First-principles data

YBa2Cu3O7 (space group Pmmm) by PW91 => density of states within about 0.4 eV of the Fermi energy 0.324 states/eV per atom
ordered Ge0.125Si0.875 (space group P-4m2) by Tersoff (force field) => atomic volume 20 Å^3/atom
ordered PbZr0.5Ti0.5O3 (space group P4mm), +1.2% biaxial strain in the (001) plane by r2SCAN+rVV10 => atomic volume 14 Å^3/atom
GaSn2N (space group P63/mmc) by WC => atomic volume 19 Å^3/atom